Mg₂Y₃Tl [P3̄m1] by HSE → formation energy from the elements -0.3 eV per atom
Sr₂Au₃AlGe₄ [P4̄m2] by LDA (remark: doubtful: it includes the strain energy of another functional's geometry) → formation energy from the elements -0.6 eV per atom
Ti8Ru3Cu5 [P4mm] by r²SCAN+rVV10 (remark: doubtful: it includes the strain energy of another functional's geometry) → formation energy from the elements -0.2 eV per atom
Rh₃Au [Cmmm] by GGA-PBEsol → formation energy from the elements 0.2 eV per atom
AgMn2SbTe4 [I-42m] by LDA (remark: not the ground state; doubtful: it includes the strain energy of another functional's geometry) → formation energy from the elements 0.3 eV per atom
La₄NbAs₂Te [P2/m] by r²SCAN → formation energy from the elements -0.9 eV per atom
cabriite (Pd₂CuSn) by GGA-PBEsol → formation energy from the elements -0.4 eV per atom
Sn4S3Te [C2/c] by GGA-PBEsol → formation energy from the elements -0.4 eV per atom
ScIn₂YN₄ [Pmm2] by MACE-MPA-0 (machine-learned potential) → formation energy from the elements -0.7 eV per atom
ordered Ta₀.₂₅Nb₀.₇₅PtSi [Pm] by r²SCAN → formation energy from the elements -0.8 eV per atom
V₂Ta₃Nb₂C₇ [R3m] by SevenNet-l3i5 (machine-learned potential) → formation energy from the elements -0.5 eV per atom
SnPbGe₃Si [Cc] by SevenNet-0 (machine-learned potential) → formation energy from the elements 0.1 eV per atom
Nb₃MoCo₃Al [P6̄m2] by vdW-DF-C09 (remark: doubtful: it includes the strain energy of another functional's geometry) → formation energy from the elements 0.1 eV per atom
CdZn7O8 [P3m1] by r²SCAN-L (remark: doubtful: it includes the strain energy of another functional's geometry) → formation energy from the elements -1.5 eV per atom
La₄Zn₂In [R3̄m] by SG4 → formation energy from the elements -0.2 eV per atom
Ba₄SrCdN₂Bi₂ [Cmmm] by HSE → formation energy from the elements -0.8 eV per atom
YCu2As2Te2O4 [I4/mmm] by r²SCAN+D3(BJ) → formation energy from the elements -1.3 eV per atom
PtFe₁₅ [Pm3̄m] by MACE-MPA-0 (machine-learned potential) → formation energy from the elements 0.0 eV per atom
LiAlSnPbO₆ [R3] by HSE → formation energy from the elements -1.9 eV per atom
C₈H₅ClN₄ [P1̄] by SOGGA (remark: doubtful: it includes the strain energy of another functional's geometry) → formation energy from the elements 0.0 eV per atom
ScCo₅ [P6/mmm] by MACE-MPA-0 (machine-learned potential) → formation energy from the elements -0.1 eV per atom
ordered Mg₀.₅Cd₀.₅SnSb₂ [I4̄] by AM05 (remark: doubtful: it includes the strain energy of another functional's geometry) → formation energy from the elements -0.1 eV per atom
RuRh₂In₃ [I4/mmm], I4/mmm order with 67% unlike pairs by GGA-PBEsol → formation energy from the elements -0.3 eV per atom
CuHg₂GaS₄ [Aem2] by GGA-PBEsol → formation energy from the elements -0.4 eV per atom